DFT results

formula, symmetry, functional, ΔHf [eV/atom]
BaSrPb6, Fm-3m, r2SCAN, -0.46
CNbSiW, "R3m, no. 160", PBEsol, -0.23
AgV2Sb3, P-4m2, PET-OMat-S (machine-learned potential), 0.09
AsB3PSb, "P3m1, no. 156", MACE-MPA-0 (machine-learned potential), 0.11